Relaxed structures from a DFT study of the reaction NH* + O* → OH* + N* on Si-terminated CoSi2(111) precovered with 9.9 N per nm²

They can include metastable forms and reference structures, such as a clean host or a free molecule. Learned potentials proposed many of the starting structures, and made any amorphous part.

A slab (Co36N11Si72), relaxed in rev-vdW-DF2 with the first 54 atoms held:
119
Lattice="11.3475 0 0 -5.6737 9.8272 0 0 0 25" pbc="T T F"
Si 0 2.184 6
Si 3.783 2.184 6
Si 7.565 2.184 6
Si -1.891 5.46 6
Si 1.891 5.46 6
Si 5.674 5.46 6
Si -3.782 8.735 6
Si 0 8.735 6
Si 3.783 8.735 6
Co 1.891 1.092 6.772
Co 5.674 1.092 6.772
Co 9.456 1.092 6.772
Co 0 4.368 6.772
Co 3.783 4.368 6.772
Co 7.565 4.368 6.772
Co -1.891 7.643 6.772
Co 1.891 7.643 6.772
Co 5.674 7.643 6.772
Si 0 0 7.544
Si 3.783 0 7.544
Si 7.565 0 7.544
Si -1.891 3.276 7.544
Si 1.891 3.276 7.544
Si 5.674 3.276 7.544
Si -3.783 6.552 7.544
Si 0 6.552 7.544
Si 3.783 6.552 7.544
Si 1.891 1.092 9.088
Si 5.674 1.092 9.088
Si 9.456 1.092 9.088
Si 0 4.368 9.088
Si 3.783 4.368 9.088
Si 7.565 4.368 9.088
Si -1.891 7.643 9.088
Si 1.891 7.643 9.088
Si 5.674 7.643 9.088
Co 0 0 9.861
Co 3.783 0 9.861
Co 7.565 0 9.861
Co -1.891 3.276 9.861
Co 1.891 3.276 9.861
Co 5.674 3.276 9.861
Co -3.783 6.552 9.861
Co 0 6.552 9.861
Co 3.783 6.552 9.861
Si 0 2.184 10.633
Si 3.783 2.184 10.633
Si 7.565 2.184 10.633
Si -1.891 5.46 10.633
Si 1.891 5.46 10.633
Si 5.674 5.46 10.633
Si -3.782 8.735 10.633
Si 0 8.735 10.633
Si 3.783 8.735 10.633
Si 1.916 3.249 12.147
Si 3.818 6.562 12.141
Si 11.281 0.036 12.157
Si 9.434 3.202 12.186
Si 5.727 3.279 12.194
Si -3.739 6.547 12.151
Si 0.029 6.589 12.179
Si -1.863 9.824 12.172
Si 1.815 9.784 12.195
Co -0.012 2.171 12.944
Co -1.798 5.42 12.934
Co 1.912 5.471 12.871
Co 3.71 8.744 12.912
Co -3.817 8.834 12.869
Co 3.807 2.193 13.052
Co 5.741 5.493 13.064
Co 7.539 2.094 13.185
Co -0.117 8.644 13.293
Si 3.803 4.419 13.6
Si 5.653 7.716 13.609
Si 5.648 0.978 13.679
Si 0.13 4.319 13.689
Si 7.711 4.286 13.742
Si -2.092 7.594 13.735
Si 1.916 1.129 13.758
Si 1.863 7.641 13.779
Si 9.498 1.055 13.885
Si 1.97 5.474 15.113
Si 3.869 8.601 15.12
Si -3.88 8.874 15.104
Si 0.178 2.182 15.174
Si 4.1 2.4 15.175
Si -1.454 5.304 15.2
Si 6.543 5.825 15.154
Si 7.237 2.376 15.476
Co 4.275 5.667 15.501
Si -0.086 8.241 15.734
Co 5.737 7.768 15.942
N 5.584 2.919 16.034
Co -2.966 7.04 15.953
Co 0.47 4.193 16.111
Co 8.117 4.424 16.106
N -0.992 6.733 16.145
Co 1.658 0.967 16.24
Co 2.196 7.517 16.152
Co 10.246 0.634 16.356
N 6.986 0.965 16.534
N 3.187 2.16 16.649
Co 5.167 1.208 16.76
Si 9.608 2.755 16.796
Si 2.491 9.624 16.849
Si 5.535 4.379 16.941
N -0.954 9.257 16.935
Si 2.496 3.757 17.023
N -1.37 4.424 17.177
Si -2.532 8.767 17.424
N 3.919 4.868 17.452
Si 3.913 6.757 17.485
Si 5.911 9.311 17.725
Si 7.038 6.473 17.825
N 6.835 4.802 17.924
Si -0.996 6.068 17.935
N 5.573 7.486 18.045
N -3.796 9.761 17.996
N -2.709 7.103 18.079
